DFT results

Task: estimate the r2SCAN result for B20 ruthenium monosilicide.
Answer: r2SCAN phonon thermal conductivity in the a direction at 300 K from Boltzmann transport theory 16.02 W m⁻¹ K⁻¹, lattice thermal cond. κ_latt ∥ b (T = 300 K, r2SCAN, Boltzmann eq.) 16.02 W m⁻¹ K⁻¹, κL along c at 300 K (r2SCAN-BTE) 16.02 W m⁻¹ K⁻¹, thermal-conductivity-weighted median phonon mean free path at 300 K from r2SCAN BTE calculations 71.4 nm, average LTC at 300 K excluding isotope scattering, from r2SCAN Boltzmann transport calculations 16.69 W m⁻¹ K⁻¹ and 4ph scattering rate Γ_4ph normalised by the total rate for heat-carrying modes at 300 K (BTE with r2SCAN force constants) 4.0 %

Q: What does r2SCAN give for BaPb in Cmcm?
A: The Allen-Dynes logarithmic average frequency ωln calculated with the r2SCAN functional is 7.0 meV and the product λ⟨ω²⟩ of EPC constant and mean square phonon frequency is 12 meV².